Simulation summary

DFT-LDA predicts that N3 Nb1 Ta2 (P-6, hexagonal) (ε_biax = +2% in the (10-10) plane, all other strains zero) (remark: doubtful: the average over energy may be far from the value at the Fermi level itself, and can even change the other way) has a density of electronic states g(E) within roughly 0.2 eV on either side of the Fermi level of 0.118 states/eV per atom. GGA-PBE predicts that Mo2 Nb1 W2 (Fmmm, orthorhombic) has a density of electronic states g(E) within roughly 0.2 eV on either side of the Fermi level of 0.492 states/eV per atom. GGA-PBE predicts that Mo2 Ta3 W1 (Amm2, orthorhombic) (-1.5% [010] uniaxial strain) has a density of electronic states g(E) within roughly 0.2 eV on either side of the Fermi level of 0.699 states/eV per atom. GGA-PBEsol gives WAlN2 (P3m1) (+3% biaxial strain in the (0001) plane, other dimensions held) a density of electronic states g(E) within roughly 0.2 eV on either side of the Fermi level of 0.735 states/eV per atom and a Fermi-surface average of v_F of 2.288 10⁵ m/s. r2SCAN meta-GGA predicts that Ga2 In1 Sc1 Se6 (P-3m1, trigonal) (remark: doubtful) has a density of electronic states g(E) within roughly 0.2 eV on either side of the Fermi level of 0.305 states/eV per atom. GGA-PBEsol predicts that AlB2-type ErSi2 (ε_biax = -3% in the (0001) plane) (remark: doubtful) has a density of electronic states g(E) within roughly 0.2 eV on either side of the Fermi level of 2.159 states/eV per atom, a Fermi-surface average of v_F of 0.996 10⁵ m/s and a strain energy E_s of -7.397 meV/atom. GGA-PBEsol gives C1 N2 Nb3 Ta3 (P3m1, trigonal) a density of electronic states g(E) within roughly 0.2 eV on either side of the Fermi level of 0.377 states/eV per atom. DFT-LDA predicts that SnTi3C2Ge2 (P3m1) has a density of electronic states g(E) within roughly 0.2 eV on either side of the Fermi level of 0.496 states/eV per atom.